Calculated properties

crystal, symmetry, functional, result
BeCu2Cl4, "I-42m, No. 121", PET-OMat-S+D3(BJ) (machine-learned potential), bulk elastic modulus 35 GPa
Mg3HgS2Te2, "P3m1, No. 156", DFT (r2SCAN), electron band mass 0.17 mₑ